First-principles data

Calculations on a sheet of WS2 with GFN1-xTB (tight binding) (remark: without LO-TO splitting) yield a highest-frequency Γ mode without LO–TO splitting of 450 cm⁻¹. Calculations on intermetallic TiMoCo₂Al₄ [Pmm2] with EAM (force field) yield a VRH shear modulus G of 38.61 GPa and a polycrystalline Young's modulus (Hill) of 102.8 GPa. With GGA-PBE, we obtain for MgCdSSe [P3m1] (+2.4% biaxial strain in the (10-10) plane, other dimensions held) a computed minimum vertical band gap of 1.176 eV. With PBE0, we obtain for Ge3Si [P63mc] a computed E_g of 1.52 eV. Calculations on a 2D form of Sb₂S₃ (antimony trisulfide) with DFT-LDA yield an in-plane ⟨Y_2D⟩ of 79.37 N/m. Calculations on titanium tungsten silicide (TiWSi₄) [F222] (+1.6% biaxial strain in the (001) plane) with GGA-PBE yield an atomic volume of 14.2 Å3/atom. Calculations on ordered Ge₀.₇₅Sn₀.₂₅ [P3̄m1] (+0.8% biaxial strain in the (0001) plane) with SevenNet-l3i5 (machine-learned potential) yield an energy difference ΔE with respect to the unstrained lattice of 0.792 meV per atom and an average in-plane stress (tensile positive) of 0.607 GPa. In experiments on Co (Fm-3m), the saturation moment per atom is 1.75 μB (fcc, 0 K). With DFT-LDA, we obtain for Co (cobalt) [Fm3̄m] a magnetization M of 1.55 Bohr magnetons per atom. With GGA-PBE, we obtain for Mg4S2SeTe [Imma] (Imma order with 62% unlike pairs) a hole effective mass m_h* harmonically averaged over directions of 0.328 m_0. Experiment gives SiC (P63mc) a Debye temperature of 1300 K (4H, 300 K). Calculations on 4H-silicon carbide [P6₃mc] (started as P63mc) with GFN1-xTB (tight binding) yield a θ_D from elastic constants of 994.6 K. With GGA-PBE, we obtain for hafnium zirconium vanadium nitride (HfZr₂VN₄) [P4mm] a formation energy from the elements of -1.53 eV per atom. With GGA-PBE, we obtain for AgAlSSe [R3m] (remark: doubtful: it includes the strain energy of another functional's geometry) a formation energy from the elements of -0.56 eV per atom.